Computed values

cubic Rb₂OsSbO₆ (Fm3̄m, No. 225) / r²SCAN / volume 12.7 Å3/atom
Zr₂TlN MAX phase / r²SCAN / density ρ 9.40 g cm⁻³ / formation energy with respect to competing phases -27 meV per atom / cohesive energy of the solid 5.68 eV/atom / density of states at the Fermi level 0.44 per eV per atom [experiment: density 9.6 g/cm³ (M2AX (211 MAX phase), theoretical density from lattice parameters)]
calcite-type strontium carbonate / r²SCAN / net magnetization 0.00 μB per atom
monoclinic V₃Co₅Ni₄ (C2/m, No. 12) / r²SCAN / bulk modulus 205 GPa
hexagonal RhBe₃ (P6₃/mmc, No. 194) / r²SCAN / formation energy from the elements -0.46 eV/atom
rhombohedral PbCdF₆ (R3̄, No. 148) / HSE06 / calculated bandgap 3.77 eV
monoclinic Cs₃CoO₃(O₂) (C2/m, No. 12) / r²SCAN+U / volume 24.9 Å3/atom
rhombohedral Bi₂TeS₂ (R3m, No. 160) / r²SCAN+D4 / net magnetization 0.00 μB per atom